First-principles data

Q: What does r2SCAN give for Mg2SnGeAs2P2 (#5)?
A: The formation energy is -0.39 eV atom⁻¹.

Q: What does MS2 give for Y2PtPd (#225)?
A: The formation energy is -1.01 eV atom⁻¹.

Task: estimate the PBEsol result for YInSTe (#160).
Answer: formation energy -1.18 eV atom⁻¹

Task: estimate the HSE06 result for Mg3Sc6Hf2Ti (Cmmm).
Answer: formation energy -0.02 eV atom⁻¹

Q: What does PBEsol give for CaTl2Te4 (#66)?
A: The formation energy is -0.46 eV atom⁻¹.

Q: What does HSE06 give for RhAsTe (P213) (remark: doubtful: it includes the strain energy of another functional's geometry)?
A: The formation energy is -0.72 eV atom⁻¹.

Task: estimate the PBEsol result for MnFeAl (#129).
Answer: formation energy -0.25 eV atom⁻¹

Task: estimate the r2SCAN result for LaIrGe2Sn (I4mm).
Answer: formation energy -0.68 eV atom⁻¹

Q: What does r2SCAN give for MoNi2 (#227)?
A: The formation energy is 0.02 eV atom⁻¹.

Q: What does PBEsol give for CsPbBr3 (#167)?
A: The formation energy is -1.42 eV atom⁻¹.

Q: What does r2SCAN+rVV10 give for TiPdSi (#187)?
A: The formation energy is -0.77 eV atom⁻¹.

Q: What does LDA give for PNO2F6 (C2/m)?
A: The formation energy is -2.08 eV atom⁻¹.

Q: What does LDA give for MnCo2CuN (#123) (remark: doubtful: it includes the strain energy of another functional's geometry)?
A: The formation energy is -0.11 eV atom⁻¹.

Q: What does LDA give for MnAlSi (#107)?
A: The formation energy is -0.45 eV atom⁻¹.

Task: estimate the optB88-vdW result for ScTlSSe (#187).
Answer: formation energy -1.50 eV atom⁻¹

Task: estimate the HSE06 result for SrLi2O2 (#141).
Answer: formation energy -2.06 eV atom⁻¹